| Crystal | Symmetry | System | Method | Remark | Result |
|---|---|---|---|---|---|
| InGaZnO₄ in a low-density amorphous state at 4.75 g/cm³ | - | O atom (bonded to 1 In and 2 Zn; 3.53 Å from the defect) at an O vacancy (charge +2; the missing O was bonded to 1 In, 1 Ga and 1 Zn; nearest metals In at 2.3 Å, Zn at 2.4 Å, Ga at 2.7 Å, Zn at 2.9 Å and Zn at 3.5 Å) | HSE06 on r2SCAN geometries | such values missed their lab check; a learned potential made the glass; includes a lasting rearrangement of the glass | C_Q (e²qQ/h) of ¹⁷O 4.27 MHz |
| (0001) surface of β-Si₃N₄ with NH₂ and NH coverages of 6.0 and 6.0 nm⁻² | - | O atom (in C4H10AlO; bonded to C and Al; accepting 3 H bonds from N) of the adsorbed product of the step N-H* + AlMe2(OiPr) → N-AlMe(OiPr)* + CH4, coverage 0.67 per nm² | r2SCAN+rVV10 | the product may have lower forms | O–C bond length 1.43 Å; O–Al bond length 1.80 Å; shortest HB length rHB (H to acceptor, accepted from N–H) 1.89 Å; vertical offset Δz from the highest non-H atom of the pre-adsorption surface 0.7 Å |
| alpha-quartz SiO2 | P3221 | Hg on Si's site, net spin 0 μB at charge 0 and 1 μB at charge -1, in a metastable form at charge 0 | HISS | a lower electronic state was found; such values missed their lab check | Franck–Condon energy EFC in final charge state 0, from the ground-state geometry of initial charge state -1 1.34 eV; Franck–Condon energy EFC in final charge state -1, from the ground-state geometry of initial charge state 0 1.62 eV |
| a Si dangling bond (backed by three O) near the interface of SiO2 on Si(110) | - | 4.3 Å into the amorphous SiO2 from interface 2, total charge 0, reaction: Si• + HF → Si-F + H | r2SCAN + transition-state theory with a kT/h prefactor | one path at one site in one model; the released atom ends up bonded, not free; may include a change elsewhere in the stack; the reactants have a lower arrangement; not checked against measurements | log10(k_forward [s⁻¹]), ZPE included, at 125 °C 10.0; log10(k_forward [s⁻¹]), ZPE included, at 400 °C 11.4 |